DFT results

ωB97M-V/C-PCM//B3LYP-D4 run on aqueous-phase reaction in which H2O2 oxidizes the Si-H bond of a SiH(GeH3)2-H cluster used to model SiGe, with 3 extra water molecules treated explicitly, 1 mol L⁻¹ etchant, oxidation via a multistep mechanism (remark: this method missed its lab check; the change with temperature is unreliable) finished: lg(k/s⁻¹) per bond from Eyring theory at 80 °C and c(etchant) = 1 mol/L = -10.3